First-principles data

Experimentally, Mg2V2O7 (triclinic, P-1) has a density of 3.26 g/cm³ (from X-ray cell). Within r²SCAN, magnesium pyrovanadate (C2/m, No. 12) is found to have a density of 3.299 g/cm³, a mean distance to the nearest neighbour of 1.778 Å, a lattice constant a of 6.334 Å, a lattice constant b of 8.622 Å, a lattice constant c of 4.950 Å and a β of the conventional cell of 102.2 °.

Al₅CuCo₂ (Pm, No. 6) was studied in BEEF-vdW, where its energy of formation equals -0.26 eV/atom.

Within SevenNet-l3i5+D3(BJ) (machine-learned potential), MgCd₆Se₃Te₄ (R3m, No. 160) is found to have a shear modulus (Hill average) of 11.46 GPa, a Young's modulus (Hill average) of 31.47 GPa, an elastic constant C11 of 61.13 GPa, an elastic constant C12 of 34.58 GPa, an elastic constant C13 of 29.09 GPa and an elastic constant C33 of 63.71 GPa.

MgGeSb2O8 (C2/m) was studied in MVS, where its mean electron mass equals 0.34 m_e.

AlGaZn₂Ca (F222, No. 22) was studied in WC, where its density of states within about 0.4 eV of the Fermi level equals 0.341 states/eV per atom.

GaIrLaCa (Amm2, No. 38) was studied in PET-MAD-S 1.6 (machine-learned potential) (remark: without LO-TO splitting), where its top optical phonon equals 193 cm-1.

Within TASK, LaAg₅Ba₂Se₅S (Cm, No. 8) (+1% biaxial strain in (010), no Poisson relaxation) is found to have a calculated band gap of 2.20 eV.

Within r²SCAN, Zn4SSe2Te (P-4m2) is found to have a lowest optical phonon at the zone centre (negative if imaginary) of 53.83 cm⁻¹, a mean electronic relative permittivity of 6.591 and a long-wavelength refractive index (mean over directions) of 2.567.

CdYAl4 (Immm) was studied in SevenNet-l3i5 (machine-learned potential), where its shear modulus (Hill average) equals 25.18 GPa, its Young's modulus (Hill average) equals 66.28 GPa, its Poisson's ratio (Hill average) equals 0.316, its longitudinal speed of sound in a polycrystal equals 4.677 km/s, its transverse speed of sound in a polycrystal equals 2.426 km/s and its elastic Debye temperature equals 297.8 K.

Within r²SCAN, ZnHg₅Se₂Te₄ (P3m1, No. 156) is found to have a lowest optical phonon at the zone centre (negative if imaginary) of 14.60 cm⁻¹.

ordered Cd₀.₂₅Hg₀.₂₅Zn₀.₅Se (P-42m, No. 111) (shear strain of +1.5% between the [110] and [001] directions) was studied in DD-r2SCANH, where its calculated smallest direct gap equals 1.502 eV.

Within DD-RSH-CAM, MgBeSe₂ (I-42d, No. 122) is found to have a calculated band gap of 4.28 eV.